Computed values

PET-MAD-S 1.6 (machine-learned potential) gives Ni3In2Ge (space group P6/mmm, No. 191) (ε_biax = -1.6% in the (11-20) plane) a lowest ω_opt(Γ) (< 0 if imaginary) of 56.12 1/cm.

SevenNet-0 (machine-learned potential) predicts that Ti2NbSb (space group Ama2) has a lowest ω_opt(Γ) (< 0 if imaginary) of 93.75 1/cm.

MACE-MPA-0 (machine-learned potential) predicts that LaLu2In (space group P4/mmm, No. 123) has a lowest ω_opt(Γ) (< 0 if imaginary) of 52.25 1/cm.

SevenNet-0 (machine-learned potential) predicts that Ti3Ir2CuGa2Al (space group Amm2, No. 38) has a lowest ω_opt(Γ) (< 0 if imaginary) of 58.01 1/cm.

GGA-PBEsol predicts that CuGeP2 (space group I-42d, No. 122) (ε_biax = -1% in the (001) plane) has a lowest ω_opt(Γ) (< 0 if imaginary) of 97.35 1/cm.

r²SCAN predicts that V5Zn (space group Cmmm, No. 65) has a lowest ω_opt(Γ) (< 0 if imaginary) of 131.8 1/cm.

GGA-PBEsol predicts that La4Se3O4 (space group Amm2, No. 38) (ε_biax = -1.6% in the (010) plane) has a lowest ω_opt(Γ) (< 0 if imaginary) of 27.64 1/cm.

PET-OMat-S (machine-learned potential) gives LiInSb (space group P-3m1, No. 164) a lowest ω_opt(Γ) (< 0 if imaginary) of 33.43 1/cm.

DFT-LDA gives CsCN (space group Pmmn, No. 59) a lowest ω_opt(Γ) (< 0 if imaginary) of -29.44 1/cm, a ⟨ε∞⟩ of 2.306 and a directionally averaged long-wavelength refractive index of 1.519.

PET-OMAD-S (machine-learned potential) predicts that HfTiHg (space group P4/nmm) has a lowest ω_opt(Γ) (< 0 if imaginary) of 60.92 1/cm.

DFT-LDA gives chalcopyrite ZnSnN2 a lowest ω_opt(Γ) (< 0 if imaginary) of 137.5 1/cm.

r²SCAN predicts that YBiO4 (space group C2/c) has a lowest ω_opt(Γ) (< 0 if imaginary) of 96.95 1/cm.

HSE gives VPd2Pt (space group P4/mmm) (-2.4% biaxial strain in the (100) plane) (remark: doubtful: the cells may be in different spin or electronic states, so their differences needn't come from the stated change) a lowest ω_opt(Γ) (< 0 if imaginary) of 104.9 1/cm.

r²SCAN gives TaPd2 (space group Immm, No. 71) (-2.25% strain along the [001] axis, no transverse cell relaxation) a lowest ω_opt(Γ) (< 0 if imaginary) of 122.1 1/cm.

AM05 gives LuRh2PtB (space group P4/mmm, No. 123) a lowest ω_opt(Γ) (< 0 if imaginary) of 84.79 1/cm.

MACE-MPA-0 (machine-learned potential) gives LaMn2Sb2 (space group P-3m1, No. 164) a lowest ω_opt(Γ) (< 0 if imaginary) of 60.48 1/cm.